First-principles data

## RbSiF5 (C2, No. 5)
r²SCAN+rVV10 results
volume per atom: 17.9 Å3/atom

## TiFeCo (Imma)
DFT-r2SCAN results
mean E_vac for a set of vacancies: 2.05 eV

## ordered Ba0.75Sr0.25Al2 (Pmm2, No. 25)
DFT-r2SCAN results
B0: 40 GPa

## Pd2Cd3 intermetallic (P4132, No. 213), (111) surface
RPBE results
remark: relaxed again to a volume 9% larger than its try's
DFT-RPBE adsorption energy E_ads of H: -0.06 eV

## YTa3N6 (P21/m)
the study of doping limits (r²SCAN, against HSE06's band edges) results
n-type doping limit below the conduction band minimum: -0.20 eV
p-type doping limit above the VBM: 1.23 eV
larger of the n-type and p-type doping limits: 1.23 eV

## Be2AsI (I-42d, No. 122), Li_Be
r²SCAN, against HSE06's band edges results
acceptor energy level EA measured from the top of the valence band: 0.85 eV
depth of the deepest CTL from the closest band edge: 0.85 eV
photon energy ħω_max at the maximum of the defect emission band: 1.29 eV
defect capture barrier Eb (classical): 1.05 eV

## ScGaO3 (C2/m)
DFT-r2SCAN results
modulus of rigidity: 71 GPa
E-modulus: 185 GPa

## CsRb2As2Cl9 (P-3m1), S on Cl's site
the study of a defect (r²SCAN+rVV10, against HSE06's band edges) results
energy of formation of the defect with the Fermi energy at the gap centre, in the growth limit that favours it: 0.04 eV